Relaxed structures from a DFT study of W on Si's site at the 30° Shockley partial in Si (Fd-3m)

They can include metastable forms and reference structures, such as a clean host or a free molecule. Learned potentials proposed many of the starting structures, and made any amorphous part.

The defect in the perfect supercell (Si575W, charge +2, net moment 2 μB), relaxed in r2SCAN:
576
Lattice="20.0042 -18.8602 0 20.0042 18.8602 0 0 0 15.3993" pbc="T T T"
Si 20.005 -16.5 0
Si 22.227 -15.718 0.001
Si 15.559 -13.357 -0.001
Si 22.227 -13.357 -0.001
Si 17.781 -12.574 0
Si 24.449 -12.575 0
Si 11.114 -10.214 -0.001
Si 17.781 -10.215 -0.001
Si 24.45 -10.214 -0.001
Si 13.335 -9.43 0
Si 20.003 -9.432 0
Si 26.672 -9.431 0
Si 13.336 -7.072 -0.001
Si 20.003 -7.072 -0.001
Si 26.656 -7.07 0.009
Si 8.891 -6.287 0
Si 15.557 -6.288 0
Si 22.224 -6.288 0.001
Si 28.875 -6.282 0.017
Si 8.891 -3.928 -0.001
Si 15.558 -3.929 -0.001
Si 22.226 -3.927 -0.001
Si 28.891 -3.924 0.001
Si 35.566 -3.925 0.003
Si 4.445 -3.144 0
Si 11.113 -3.144 0
Si 17.78 -3.146 0
Si 24.448 -3.144 0.001
Si 31.106 -3.123 0.018
Si 4.446 -0.784 -0.001
Si 11.114 -0.785 -0.001
Si 17.781 -0.786 -0.001
Si 24.45 -0.783 -0.001
Si 31.111 -0.767 0.01
Si 37.788 -0.783 0
Si 0.001 0 0.001
Si 6.668 -0.001 0
Si 13.335 -0.001 0
Si 20.003 -0.002 0
Si 26.671 0.001 0.001
Si 33.34 0.002 0.002
Si 6.668 2.358 -0.001
Si 20.004 2.358 -0.001
Si 26.672 2.361 -0.001
Si 33.34 2.36 0
Si 8.89 3.141 0
Si 15.559 3.139 0
Si 22.226 3.142 0
Si 28.894 3.146 0.001
Si 35.562 3.144 0.001
Si 8.89 5.499 -0.001
Si 15.56 5.497 -0.001
Si 22.227 5.502 -0.001
Si 28.895 5.504 -0.001
Si 11.112 6.284 0.001
Si 17.781 6.284 0
Si 24.449 6.286 0
Si 31.117 6.288 0.001
Si 11.112 8.641 0.001
Si 17.783 8.644 -0.001
Si 24.451 8.646 -0.001
Si 13.341 9.403 0.007
Si 20.005 9.428 0.001
Si 26.672 9.431 0
Si 20.008 11.789 0
Si 26.674 11.79 -0.001
Si 15.585 12.577 0.009
Si 22.229 12.572 0.001
Si 22.228 14.933 -0.001
Si 17.783 15.717 0.002
Si 13.378 11.759 0.069
Si 18.892 -15.718 1.926
Si 18.892 -13.358 1.924
Si 25.561 -13.358 1.924
Si 14.447 -12.573 1.926
Si 21.114 -12.575 1.925
Si 14.447 -10.214 1.924
Si 21.115 -10.215 1.924
Si 27.784 -10.215 1.924
Si 10.002 -9.43 1.925
Si 16.669 -9.431 1.925
Si 23.337 -9.432 1.925
Si 10.003 -7.071 1.924
Si 16.669 -7.072 1.924
Si 23.33 -7.071 1.927
Si 30.004 -7.074 1.927
Si 12.224 -6.287 1.925
Si 18.891 -6.289 1.925
Si 25.549 -6.286 1.932
Si 32.222 -6.282 1.947
Si 5.558 -3.927 1.924
Si 12.225 -3.928 1.924
Si 18.892 -3.929 1.923
Si 25.558 -3.926 1.926
Si 32.23 -3.924 1.927
Si 7.779 -3.144 1.925
Si 14.446 -3.145 1.925
Si 21.114 -3.145 1.925
Si 27.78 -3.141 1.926
Si 34.452 -3.143 1.927
Si 1.113 -0.784 1.925
Si 7.78 -0.784 1.924
Si 14.447 -0.786 1.923
Si 21.115 -0.785 1.924
Si 27.782 -0.781 1.927
Si 34.451 -0.784 1.925
Si 3.334 -0.001 1.926
Si 10.002 -0.001 1.925
Si 16.669 -0.003 1.925
Si 23.337 -0.001 1.925
Si 30 0.012 1.933
Si 36.673 -0.001 1.926
Si 3.335 2.36 1.924
Si 10.002 2.357 1.924
Si 16.671 2.356 1.924
Si 23.338 2.36 1.924
Si 30.003 2.368 1.928
Si 36.674 2.359 1.924
Si 5.557 3.143 1.925
Si 12.225 3.14 1.925
Si 18.892 3.141 1.925
Si 25.56 3.144 1.926
Si 32.228 3.145 1.926
Si 12.225 5.498 1.924
Si 18.894 5.501 1.924
Si 25.562 5.504 1.924
Si 32.229 5.504 1.924
Si 7.779 6.286 1.925
Si 14.451 6.273 1.93
Si 21.115 6.285 1.925
Si 27.783 6.288 1.925
Si 14.454 8.628 1.932
Si 21.117 8.645 1.924
Si 27.784 8.647 1.924
Si 10.002 9.429 1.925
Si 16.671 9.427 1.925
Si 23.339 9.429 1.925
Si 16.688 11.788 1.934
Si 23.341 11.79 1.924
Si 18.905 12.573 1.931
Si 25.562 12.573 1.925
Si 18.896 14.933 1.926
Si 21.117 15.716 1.926
Si 20.004 -16.501 3.849
Si 15.558 -13.358 3.849
Si 22.227 -13.358 3.849
Si 24.449 -12.574 3.85
Si 11.113 -10.214 3.849
Si 17.781 -10.215 3.849
Si 24.45 -10.214 3.849
Si 26.672 -9.43 3.85
Si 13.335 -7.071 3.849
Si 20 -7.072 3.85
Si 8.892 -6.287 3.85
Si 15.557 -6.288 3.85
Si 8.891 -3.927 3.849
Si 15.558 -3.929 3.848
Si 22.225 -3.927 3.85
Si 28.895 -3.927 3.849
Si 35.564 -3.928 3.85
Si 17.78 -3.147 3.849
Si 4.447 -0.783 3.849
Si 11.114 -0.785 3.849
Si 17.782 -0.787 3.848
Si 24.448 -0.783 3.85
Si 37.786 -0.785 3.849
Si 20.003 -0.002 3.85
Si 6.669 2.36 3.849
Si 13.337 2.356 3.849
Si 20.005 2.358 3.848
Si 33.339 2.36 3.849
Si 8.891 3.143 3.85
Si 22.226 3.142 3.85
Si 8.891 5.502 3.849
Si 22.228 5.502 3.849
Si 11.114 6.285 3.85
Si 24.449 6.286 3.85
Si 11.114 8.644 3.849
Si 17.783 8.644 3.85
Si 24.451 8.647 3.849
Si 13.336 9.428 3.849
Si 26.672 9.431 3.85
Si 26.674 11.79 3.849
Si 22.229 14.933 3.85
Si 22.226 -15.718 3.85
Si 17.78 -12.575 3.85
Si 13.335 -9.43 3.85
Si 20.003 -9.432 3.85
Si 26.67 -7.07 3.85
Si 22.22 -6.288 3.852
Si 28.893 -6.287 3.85
Si 4.447 -3.144 3.851
Si 11.113 -3.144 3.85
Si 24.447 -3.143 3.851
Si 31.117 -3.141 3.851
Si 31.116 -0.781 3.851
Si -0.001 -0.001 3.85
Si 6.668 0 3.85
Si 13.336 -0.002 3.85
Si 26.67 0.002 3.852
Si 33.339 0 3.851
Si 26.671 2.361 3.85
Si 15.56 3.136 3.851
Si 28.892 3.15 3.853
Si 35.562 3.143 3.851
Si 15.562 5.494 3.852
Si 28.894 5.507 3.851
Si 17.782 6.283 3.85
Si 31.117 6.288 3.851
Si 20.005 9.428 3.851
Si 13.337 11.788 3.86
Si 20.013 11.788 3.854
Si 15.56 12.573 3.85
Si 22.233 12.573 3.852
Si 17.782 15.715 3.851
Si 18.892 -15.719 5.775
Si 18.892 -13.358 5.774
Si 25.561 -13.357 5.774
Si 14.446 -12.574 5.775
Si 21.114 -12.575 5.775
Si 14.447 -10.215 5.774
Si 21.115 -10.215 5.774
Si 27.784 -10.214 5.774
Si 10.002 -9.43 5.775
Si 16.669 -9.432 5.775
Si 23.337 -9.431 5.775
Si 10.003 -7.07 5.774
Si 16.667 -7.072 5.774
Si 23.335 -7.071 5.774
Si 30.005 -7.071 5.774
Si 12.224 -6.287 5.775
Si 18.888 -6.289 5.775
Si 25.557 -6.287 5.775
Si 32.227 -6.286 5.776
Si 5.559 -3.927 5.774
Si 12.225 -3.929 5.774
Si 18.891 -3.929 5.774
Si 25.56 -3.927 5.774
Si 32.228 -3.926 5.774
Si 7.78 -3.143 5.775
Si 14.447 -3.146 5.775
Si 21.112 -3.145 5.775
Si 27.783 -3.144 5.775
Si 34.451 -3.144 5.776
Si 1.112 -0.784 5.774
Si 7.78 -0.784 5.774
Si 14.447 -0.787 5.774
Si 21.114 -0.784 5.774
Si 27.783 -0.784 5.774
Si 34.451 -0.784 5.774
Si 3.334 -0.001 5.775
Si 10.002 -0.001 5.775
Si 16.67 -0.006 5.774
Si 23.336 0 5.775
Si 30.004 0.003 5.776
Si 36.673 -0.001 5.775
Si 3.334 2.359 5.774
Si 10.003 2.359 5.774
Si 16.673 2.352 5.773
Si 23.338 2.36 5.774
Si 30.005 2.362 5.774
Si 36.674 2.358 5.774
Si 5.556 3.143 5.775
Si 12.225 3.141 5.775
Si 18.893 3.14 5.774
Si 25.559 3.145 5.775
Si 32.227 3.144 5.776
Si 12.225 5.501 5.773
Si 18.895 5.5 5.774
Si 25.561 5.505 5.774
Si 32.229 5.503 5.774
Si 7.779 6.286 5.775
Si 14.448 6.283 5.774
Si 21.116 6.284 5.775
Si 27.782 6.291 5.776
Si 14.448 8.643 5.773
Si 21.118 8.645 5.774
Si 27.784 8.649 5.774
Si 10.002 9.43 5.775
Si 16.67 9.428 5.775
Si 23.34 9.429 5.775
Si 16.672 11.788 5.774
Si 23.345 11.789 5.774
Si 18.895 12.572 5.775
Si 25.565 12.574 5.775
Si 18.894 14.932 5.775
Si 21.116 15.715 5.775
Si 20.004 -16.501 7.699
Si 22.226 -15.718 7.7
Si 15.558 -13.358 7.699
Si 22.227 -13.358 7.699
Si 17.78 -12.575 7.7
Si 24.449 -12.575 7.7
Si 11.113 -10.214 7.699
Si 17.78 -10.215 7.699
Si 24.45 -10.214 7.698
Si 13.335 -9.431 7.7
Si 20.002 -9.432 7.7
Si 26.671 -9.431 7.699
Si 13.335 -7.072 7.699
Si 20 -7.072 7.698
Si 26.669 -7.07 7.698
Si 8.892 -6.287 7.701
Si 15.557 -6.288 7.7
Si 22.22 -6.288 7.698
Si 28.893 -6.288 7.699
Si 8.891 -3.928 7.699
Si 15.558 -3.929 7.699
Si 22.225 -3.927 7.698
Si 28.895 -3.928 7.7
Si 35.563 -3.928 7.7
Si 4.446 -3.144 7.7
Si 11.113 -3.144 7.7
Si 17.78 -3.147 7.7
Si 24.446 -3.143 7.699
Si 31.117 -3.141 7.7
Si 4.446 -0.784 7.699
Si 11.114 -0.786 7.699
Si 17.781 -0.787 7.699
Si 24.448 -0.783 7.699
Si 31.116 -0.782 7.698
Si 37.785 -0.785 7.699
Si -0.001 -0.002 7.7
Si 6.668 -0.001 7.7
Si 13.336 -0.003 7.699
Si 20.003 -0.002 7.7
Si 26.67 0.001 7.699
Si 33.339 0 7.7
Si 6.669 2.359 7.699
Si 13.337 2.356 7.698
Si 20.004 2.358 7.699
Si 26.671 2.361 7.699
Si 33.339 2.359 7.699
Si 8.891 3.142 7.7
Si 15.56 3.135 7.697
Si 22.226 3.142 7.7
Si 28.892 3.148 7.699
Si 35.562 3.142 7.7
Si 8.891 5.502 7.698
Si 15.562 5.493 7.694
Si 22.228 5.502 7.699
Si 28.894 5.507 7.698
Si 11.114 6.285 7.7
Si 17.782 6.283 7.699
Si 24.449 6.286 7.7
Si 31.117 6.287 7.7
Si 11.114 8.644 7.698
Si 17.783 8.644 7.698
Si 24.451 8.647 7.699
Si 13.336 9.427 7.699
Si 20.005 9.428 7.699
Si 26.672 9.431 7.701
Si 13.337 11.788 7.689
Si 20.012 11.788 7.695
Si 26.674 11.791 7.7
Si 15.56 12.573 7.7
Si 22.232 12.572 7.698
Si 22.229 14.933 7.699
Si 17.782 15.715 7.701
Si 18.891 -15.718 9.625
Si 18.892 -13.358 9.624
Si 25.561 -13.358 9.623
Si 14.447 -12.574 9.625
Si 21.114 -12.575 9.625
Si 14.447 -10.215 9.624
Si 21.115 -10.215 9.623
Si 27.784 -10.215 9.623
Si 10.002 -9.43 9.625
Si 16.669 -9.431 9.625
Si 23.336 -9.432 9.624
Si 10.003 -7.071 9.624
Si 16.669 -7.072 9.624
Si 23.33 -7.071 9.62
Si 30.004 -7.074 9.621
Si 12.224 -6.287 9.625
Si 18.89 -6.289 9.625
Si 25.549 -6.286 9.618
Si 32.222 -6.282 9.604
Si 5.557 -3.927 9.624
Si 12.225 -3.929 9.624
Si 18.892 -3.929 9.624
Si 25.558 -3.926 9.622
Si 32.23 -3.925 9.622
Si 7.779 -3.144 9.625
Si 14.447 -3.145 9.625
Si 21.114 -3.145 9.625
Si 27.78 -3.142 9.624
Si 34.452 -3.143 9.625
Si 1.112 -0.784 9.624
Si 7.78 -0.785 9.624
Si 14.447 -0.786 9.624
Si 21.115 -0.785 9.624
Si 27.782 -0.782 9.623
Si 34.451 -0.784 9.624
Si 3.334 -0.001 9.625
Si 10.002 -0.002 9.625
Si 16.669 -0.004 9.625
Si 23.337 -0.001 9.625
Si 30.001 0.01 9.619
Si 36.673 -0.001 9.626
Si 3.334 2.359 9.623
Si 10.002 2.357 9.623
Si 16.671 2.355 9.623
Si 23.338 2.36 9.624
Si 30.004 2.367 9.621
Si 36.674 2.359 9.624
Si 5.556 3.142 9.625
Si 12.225 3.14 9.624
Si 18.892 3.141 9.624
Si 25.56 3.143 9.625
Si 32.228 3.145 9.625
Si 12.225 5.498 9.622
Si 18.893 5.501 9.623
Si 25.561 5.503 9.624
Si 32.229 5.503 9.624
Si 7.779 6.285 9.625
Si 14.451 6.272 9.618
Si 21.115 6.285 9.625
Si 27.783 6.288 9.625
Si 14.454 8.626 9.614
Si 21.116 8.645 9.624
Si 27.784 8.647 9.624
Si 10.002 9.428 9.624
Si 16.671 9.427 9.624
Si 23.338 9.429 9.625
Si 16.687 11.788 9.616
Si 23.341 11.79 9.624
Si 18.905 12.572 9.62
Si 25.562 12.573 9.625
Si 18.896 14.932 9.624
Si 21.117 15.716 9.625
Si 20.005 -16.501 11.549
Si 22.226 -15.718 11.55
Si 15.558 -13.358 11.549
Si 22.227 -13.358 11.548
Si 17.78 -12.574 11.55
Si 24.448 -12.575 11.549
Si 11.114 -10.214 11.549
Si 17.781 -10.215 11.549
Si 24.449 -10.215 11.548
Si 13.335 -9.431 11.55
Si 20.003 -9.432 11.55
Si 26.671 -9.432 11.549
Si 13.336 -7.072 11.549
Si 20.003 -7.072 11.549
Si 26.656 -7.071 11.539
Si 15.557 -6.288 11.55
Si 22.224 -6.288 11.549
Si 28.874 -6.282 11.532
Si 8.891 -3.928 11.549
Si 15.558 -3.929 11.549
Si 22.226 -3.928 11.549
Si 28.89 -3.924 11.548
Si 35.566 -3.926 11.547
Si 11.113 -3.144 11.55
Si 17.78 -3.146 11.55
Si 24.448 -3.144 11.549
Si 31.106 -3.125 11.533
Si 4.446 -0.785 11.549
Si 11.114 -0.786 11.549
Si 17.781 -0.787 11.549
Si 24.449 -0.784 11.549
Si 31.112 -0.769 11.541
Si 37.787 -0.783 11.549
Si 0 -0.001 11.55
Si 6.667 -0.002 11.55
Si 13.335 -0.002 11.55
Si 20.003 -0.002 11.55
Si 33.34 0.002 11.55
Si 6.668 2.358 11.548
Si 13.336 2.357 11.548
Si 20.004 2.358 11.548
Si 26.672 2.36 11.549
Si 33.34 2.36 11.549
Si 8.89 3.141 11.549
Si 15.559 3.139 11.549
Si 22.226 3.142 11.55
Si 8.89 5.499 11.548
Si 15.56 5.497 11.547
Si 22.227 5.502 11.549
Si 28.895 5.504 11.549
Si 11.113 6.283 11.548
Si 17.781 6.284 11.549
Si 24.449 6.286 11.55
Si 11.113 8.64 11.545
Si 17.782 8.644 11.548
Si 24.451 8.646 11.549
Si 13.342 9.402 11.539
Si 20.004 9.428 11.55
Si 13.377 11.758 11.483
Si 20.008 11.789 11.549
Si 26.673 11.79 11.549
Si 15.585 12.576 11.542
Si 22.228 14.933 11.549
Si 17.783 15.717 11.549
Si 8.891 -6.287 11.55
Si 4.445 -3.144 11.55
Si 26.671 0.001 11.55
Si 28.893 3.146 11.55
Si 35.562 3.144 11.55
Si 31.117 6.287 11.55
Si 26.672 9.43 11.55
Si 22.228 12.572 11.55
Si 18.895 -15.714 13.475
Si 18.894 -13.355 13.473
Si 25.556 -13.364 13.473
Si 14.447 -12.574 13.475
Si 21.116 -12.573 13.475
Si 14.447 -10.215 13.474
Si 21.116 -10.214 13.473
Si 27.774 -10.23 13.473
Si 10.002 -9.43 13.475
Si 16.669 -9.431 13.475
Si 23.338 -9.431 13.475
Si 10.002 -7.071 13.474
Si 16.669 -7.072 13.473
Si 23.337 -7.07 13.474
Si 29.926 -7.1 13.473
Si 12.224 -6.287 13.475
Si 18.891 -6.289 13.475
Si 25.558 -6.286 13.475
W 32.23 -6.287 13.476
Si 5.558 -3.927 13.474
Si 12.225 -3.929 13.473
Si 18.892 -3.929 13.473
Si 25.56 -3.926 13.474
Si 32.227 -3.845 13.475
Si 7.779 -3.144 13.475
Si 14.446 -3.145 13.475
Si 21.114 -3.145 13.475
Si 27.781 -3.142 13.475
Si 34.471 -3.126 13.475
Si 1.111 -0.785 13.474
Si 7.78 -0.784 13.473
Si 14.447 -0.786 13.473
Si 21.115 -0.785 13.473
Si 27.783 -0.783 13.474
Si 34.462 -0.77 13.475
Si 3.332 -0.003 13.475
Si 10.002 -0.001 13.475
Si 16.669 -0.003 13.474
Si 23.337 -0.001 13.475
Si 30.004 0.003 13.475
Si 36.682 0.009 13.475
Si 3.332 2.357 13.473
Si 10.003 2.358 13.473
Si 16.67 2.356 13.473
Si 23.338 2.359 13.473
Si 30.006 2.361 13.474
Si 36.678 2.365 13.474
Si 5.553 3.138 13.475
Si 12.224 3.143 13.474
Si 18.892 3.141 13.474
Si 25.56 3.144 13.475
Si 32.228 3.144 13.475
Si 12.225 5.501 13.473
Si 18.893 5.501 13.473
Si 25.561 5.503 13.474
Si 32.229 5.503 13.474
Si 7.773 6.275 13.474
Si 14.449 6.282 13.474
Si 21.115 6.285 13.475
Si 27.783 6.288 13.475
Si 14.451 8.64 13.473
Si 21.117 8.645 13.473
Si 27.784 8.647 13.474
Si 9.993 9.405 13.474
Si 16.671 9.427 13.474
Si 23.338 9.429 13.475
Si 16.675 11.785 13.474
Si 23.34 11.789 13.474
Si 18.895 12.571 13.475
Si 25.562 12.573 13.475
Si 18.892 14.931 13.474
Si 21.114 15.715 13.475
Si 13.336 2.357 15.398
